- AgBiI4 (space group P2/m): HSE06+D3 magnetic moment 0.0 μB per atom